## KNaBa5Sc4Sn4 [I4mm]
r²SCAN+rVV10 results
average surface energy of the equilibrium crystal shape: 0.39 J m-2
fractional area of the dominant set of symmetry-equivalent faces on the Wulff polyhedron: 59 %
ECS flatness: 2.91
Wulff shape elongation: 1
sphericity of the Wulff shape: 0.76
E_f of a 5 nm nanoparticle: -0.405 eV atom⁻¹

## ZrRe24Ga4 [I-43m], face: (1 0 0)
DFT (r2SCAN) results
average surface energy of the equilibrium crystal shape: 2.68 J m-2
fractional area of the dominant set of symmetry-equivalent faces on the Wulff polyhedron: 56 %
ECS flatness: 1
Wulff shape elongation: 1
sphericity of the Wulff shape: 0.94
E_f of a 5 nm nanoparticle: 0.285 eV atom⁻¹